Simulation summary

compound & symmetry & system & theory & remark & result \\
\hline
Ru2FeAl & Fm-3m & -1.6% biaxial strain in the (110) plane & PBEsol & not the ground state & density of states within about 0.2 eV of the Fermi level 0.710 states/eV per atom; mean Fermi velocity 3.187 10⁵ m/s; spin polarisation near the Fermi level 54.49 %; largest spin moment on one atom 2.558 μB; magnetocrystalline anisotropy (positive for an easy axis) -0.008 meV/atom; magnetocrystalline anisotropy per volume (positive for an easy axis) -0.104 MJ/m³ \\
NaTlIn2ICl3 & Pm & - & PBEsol & - & lowest optical phonon at the zone centre (negative if imaginary) 28.11 cm⁻¹; mean electronic relative permittivity 5.661; long-wavelength refractive index (mean over directions) 2.379 \\
NbW2MoS8 & P3m1 & - & rev-vdW-DF2 & - & density of states within about 0.4 eV of the Fermi level 0.201 states/eV per atom \\
PdPtNiSi3 & Pmm2 & - & LDA & doubtful: it includes the strain energy of another functional's geometry & formation energy -0.38 eV/atom \\
W7Rh6 & R-3m & - & MS-B86bl & doubtful: it includes the strain energy of another functional's geometry & formation energy 0.02 eV/atom \\
CoAgSn6 & R-3 & - & BEEF-vdW & - & calculated band gap 0.00 eV \\
HfZr2Ni4As4 & Pm & - & r2SCAN & - & calculated band gap 0.00 eV \\
Au4ZrS4 & I-42m & - & HSE06 & - & calculated band gap 0.61 eV \\
La4ZnCdAs8 & I-42m & +0.5% uniaxial strain along [100] & PET-OMat-S (machine-learned potential) & - & energy relative to the unstrained cell 0.214 meV/atom; uniaxial stress, positive in tension 0.524 GPa \\
V4HfSiN2 & P-6m2 & - & PBEsol & without LO-TO splitting & highest zone-center phonon 604 cm-1 \\
Cu9Hg2Ge & P4/mmm & - & LDA & - & density of states within about 0.4 eV of the Fermi level 0.279 states/eV per atom \\
Sr2Ni3O5 & Cmmm & - & PET-OMat-S (machine-learned potential) & - & volume 13.4 Å³/atom \\
Cd2Hg4S3Se3 & Cm & -2.4% biaxial strain in the (100) plane & PBEsol & - & energy relative to the unstrained cell 4.454 meV/atom; mean in-plane stress, positive in tension -1.074 GPa \\
Sc2Ni3 & Cmce & - & PBEsol & - & density of states within about 0.2 eV of the Fermi level 0.729 states/eV per atom; shear modulus (Hill average) 38.57 GPa; Young's modulus (Hill average) 105.4 GPa; Poisson's ratio (Hill average) 0.367; longitudinal speed of sound in a polycrystal 5.513 km/s; transverse speed of sound in a polycrystal 2.529 km/s \\
Hg2GeTe4 & I-4 & -3% biaxial strain in the (100) plane & HSE06 & - & volume 32.4 Å³/atom \\
Hf2NbAl & Cmcm & - & HISS & - & density of states within about 0.2 eV of the Fermi level 0.540 states/eV per atom \\
Cs2SnF6 & Fm-3m & - & LDA & - & calculated band gap 5.67 eV \\
ZrHfCu & P4/nmm & - & EV93 & - & density of states within about 0.2 eV of the Fermi level 0.574 states/eV per atom \\
Au4Ga3P3 & P3m1 & - & r2SCAN & - & calculated band gap 0.00 eV \\
Ti2WHf3 & P4/mmm & - & MACE-MPA-0 (machine-learned potential) & - & formation energy 0.13 eV/atom \\
tetrachloromethane & C2/c & at 8 GPa & HSE06+D3 & - & calculated band gap 5.55 eV \\
Ta2ReS4Se2 & P3m1 & - & r2SCAN+D3(BJ) & - & density 7.628 g/cm³; mean distance to the nearest neighbour 2.478 Å; lattice constant a 3.335 Å; lattice constant c 18.85 Å; mean distance from the Re site to its 6 nearest neighbours 2.501 Å \\
Ni2AgCu4 & Imm2 & - & EAM (force field) & - & volume 12.6 Å³/atom \\
V5RhAl2 & P-4m2 & - & r2SCAN & - & volume 13.5 Å³/atom \\
zinc blende magnesium selenide & - & - & mBJ & - & median energy of the optical transitions 7.355 eV \\
Ir7Fe2 & P-31m & - & HSE06 & not the ground state & calculated band gap 0.00 eV \\
C12H12N2Te2 & P-1 & at 4 GPa & HISS & - & electron effective mass 0.71 m_e \\
Hf2Sn3S4Se6 & P3m1 & +0.75% biaxial strain in the (0001) plane & r2SCAN+D3(BJ) & - & hole mass (harmonic mean over directions) 0.305 m_e; energy relative to the unstrained cell 1.227 meV/atom; mean in-plane stress, positive in tension 1.109 GPa \\
tetragonal CsO2 & I4/mmm & +2.4% biaxial strain in the (001) plane & PBEsol & doubtful: the average over energy may be far from the value at the Fermi level itself, and can even change the other way & density of states within about 0.2 eV of the Fermi level 2.216 states/eV per atom \\
BeMgO2 & I-42d & - & r2SCAN & - & elastic constant C33 168.2 GPa; elastic constant C44 133.8 GPa; Poisson's ratio (Hill average) 0.301; longitudinal speed of sound in a polycrystal 9.408 km/s; transverse speed of sound in a polycrystal 5.018 km/s; elastic Debye temperature 801.4 K \\
Sc3Y2Ga2N7 & R3m & at 12 GPa & r2SCAN & - & volume 11.1 Å³/atom \\
Ti4PtGa & I422 & +1.6% biaxial strain in the (110) plane & PBEsol & - & volume 16.4 Å³/atom \\